{"formula": "amorphous SiO2 with 4.1 OH per 100 Å² of surface", "case": "reaction [C2H3O2]* + Ru(dmpd)2 → dmpd* + [C2H3O2]Ru(dmpd) (Ru(dmpd)2 = bis(2,4-dimethylpentadienyl)ruthenium) at a full inhibitor layer of acetic acid (bound by AcOH + OH* → C2H3O2* + H2O; 3.4 per nm²), less one molecule per cell,, simulation cell cross-section 1.45 nm²", "xc": "HSE06-D3(BJ)//r²SCAN+rVV10", "remark": "not checked against measurements; a higher saddle may lie on the way; a lower path may exist; from a constrained structure, not a true saddle; one patch of a glass that a learned potential made; the slab has a lower form", "transition-state level, with the zero of energy at the separated reactants [eV]": 3.46, "transition-state energy relative to the adsorbed state [eV]": 4.32}
{"formula": "bare ruthenium(0001)", "case": "reaction Hf(NEtMe)4 → C12H31HfN4* + H* (by C-H scission; Hf(NEtMe)4 = tetrakis(ethylmethylamido)hafnium) at a full inhibitor layer of ethanol (bound by EtOH → C2H5O* + ½ H2; 5.7 per nm²), less one molecule per cell,, simulation cell cross-section 1.57 nm²", "xc": "rev-vdW-DF2//r²SCAN+rVV10", "remark": "not checked against measurements", "transition-state level, with the zero of energy at the separated reactants [eV]": 0.42, "transition-state energy relative to the adsorbed state [eV]": 1.06, "inhibitor-induced shift in transition-state energy (inhibited minus uninhibited surface, each at its best site) [eV]": 3.12, "reaction energy to the adsorbed products, relative to the separated reactants [eV]": -0.28}
{"formula": "amorphous Si3N4 with 4.3 NH2 and 4.3 NH per nm²", "case": "reaction RuO4 → RuO4* (in which the surface's Si-N bond parts) at a full inhibitor layer of HCOOH (bound by HCOOH + NH2* → CHO2* + NH3; 4.3 per nm²), less one molecule per cell,, 1.16 nm² cell", "xc": "r²SCAN+rVV10", "remark": "not checked against measurements; a higher saddle may lie on the way; from a constrained structure, not a true saddle; its edge-sharing tetrahedra may be unusually reactive; one patch of a glass that a learned potential made; the slab has a lower form", "transition-state level, with the zero of energy at the separated reactants [eV]": 1.80, "transition-state energy relative to the adsorbed state [eV]": 2.47, "inhibitor-induced shift in transition-state energy (inhibited minus uninhibited surface, each at its best site) [eV]": 1.40}